1. monoclinic Cs<sub>3</sub>K<sub>9</sub>Zn<sub>2</sub>Se<sub>8</sub> [Cm, no. 8]: PBE crystal density 3.205 g/cm³, avg. NN distance r<sub>NN</sub> 3.002 Å, a-axis length 17.64 Å, b lattice parameter 10.83 Å, unit cell dimension c 8.204 Å, conventional unit-cell parameter β 90.86 °
2. spinel Fe<sub>2</sub>MnO<sub>4</sub>: PBE (remark: not the ground state; doubtful) crystal density 5.005 g/cm³, avg. NN distance r<sub>NN</sub> 1.975 Å, a-axis length 8.490 Å, average distance d<sub>avg</sub> from Mn to the 4 nearest atoms 1.939 Å [measured: density = 5 g/cm³ (spinel, X-ray density), a = 8.474 Å (spinel, synthetic)]
3. hexagonal AlIn<sub>3</sub>N<sub>4</sub> [P6<sub>3</sub>mc, no. 186]: PBEsol crystal density 6.309 g/cm³, avg. NN distance r<sub>NN</sub> 1.988 Å, a-axis length 6.841 Å, unit cell dimension c 5.552 Å, average distance d<sub>avg</sub> from Al to the 4 nearest atoms 1.909 Å, average distance d<sub>avg</sub> from In to the 4 nearest atoms 2.157 Å
4. cubic TaNb<sub>3</sub> [Fm-3m, no. 225]: PBE crystal density 10.48 g/cm³, avg. NN distance r<sub>NN</sub> 2.870 Å, a-axis length 6.629 Å, average distance d<sub>avg</sub> from Ta to the 8 nearest atoms 2.870 Å, average distance d<sub>avg</sub> from Nb to the 8 nearest atoms 2.870 Å